Calculated properties

- Cs3Rb3TeSe5 (P31m, #157), (1+1) SL: mBJ (remark: doubtful) CBM effective mass 0.43 mₑ
- PtSnO (Pca21, #29): r2SCAN CBM effective mass 0.27 mₑ
- BaSrGaNbO6 (F-43m, #216), (1+1) SL: PBEsol (remark: doubtful) CBM effective mass 1.28 mₑ
- ordered Mg0.5Cd0.5At2 (P2221, #17), (2+2) SL: PBEsol CBM effective mass 0.18 mₑ
- Ir2TeSeF2 (P3m1, #156), (1+1) SL: mTASK CBM effective mass 1.15 mₑ
- Li2Nb2FeRuPb2 (P-4m2), 1 + 1 superlattice: PBEsol (remark: doubtful) CBM effective mass 0.43 mₑ
- BaZnBiH (P3m1): GLLB-SC CBM effective mass 0.03 mₑ
- Cd2MgSe2Te (Imm2, #44): EV93 CBM effective mass 0.16 mₑ
- ordered TlKSe0.5S0.5 (P21/c, #14), (2+2) SL: r2SCAN CBM effective mass 0.55 mₑ
- ZnGa2Se4 (P-42m): HSE06 CBM effective mass 0.16 mₑ
- AgAl2S3Br (Cm, #8): r2SCAN CBM effective mass 0.28 mₑ
- CsBaSb (P63/mmc, #194): TPSS CBM effective mass 0.27 mₑ
- ZnCN2 (zinc cyanamide) (R-3m, #166): PBEsol CBM effective mass 0.69 mₑ
- ordered Mg0.75Zn0.25Se (P-43m, #215): r2SCAN CBM effective mass 0.20 mₑ
- CdHgS2 (R3m): mBJ CBM effective mass 0.17 mₑ
- CsRbHfF4Br2 (P2/m, #10), (2+2) SL: PBEsol CBM effective mass 0.98 mₑ